Calculated properties

We ran ωB97X-D3(BJ) on the activated complex in the gas-phase addition reaction between WOF$_{4}$ and BH$_{3}$ that gives WH(BH$_{2}$O)F$_{4}$ (singlet pathway, elementary step 1 of 2) and found that its length of the B–H bond that is cleaved in the reaction is 1.21 angstrom, its Mayer bond index of the B-H bond that the reaction cleaves is 0.90, its d(W–H) for the bond formed by the reaction is 2.56 angstrom, its W-H Mayer bond order (bond formed by the reaction) is 0.08, its d(B–O) for the bond formed by the reaction is 1.89 angstrom and its B-O Mayer bond order (bond formed by the reaction) is 0.32.